Computed values

Calculations on the point defect V(Pd)^0 (site 3 of 5) in CrPd14Ga [P4/mmm, no. 123] (32 atoms per supercell) with HSE yield a N(E) within ~0.4 eV of EF of 0.603 states/eV per atom, a spin polarization near EF of 46.19 % and a largest local spin magnetic moment μ_spin of 3.666 μ_B. Calculations on Zn substituting for Ag (next to 8 Ag and 4 Cu) in Ag4Cu [I4/mmm] (1 in 20) with DFT-LDA yield a N(E) within ~0.4 eV of EF of 0.258 states/eV per atom. Calculations on the point defect V(Hf)^0 (site 3 of 5) in Hf5ZrN4O6 [Cm, no. 8] (32 atoms per supercell) with r²SCAN+D3(BJ)-ATM yield a total magnetization of the cell of 4 μ_B and a largest local spin magnetic moment μ_spin of 1.083 μ_B. With GGA-PBEsol, we obtain for As substituting for Se (site 2 of 4) in MgCd5Se6 [R3] (1 in 12) a substitution energy E_sub of 2.05 eV.